Q: What does DFT-r2SCAN give for F diffusion along the coincidence interface of Rh(111) with bcc Ta(110) (matched at 6:5 surface cells, rotated by 19.5°, Ta strained by -0.4% and -2.4%) (remark: this method missed its lab check; an idealized interface; metastable, as the host can rebuild around the defect; may depend on the cell's width)?
A: The migration barrier of the pair of substitutional F and a vacancy on Rh sites (along [-101]) is 1.28 eV.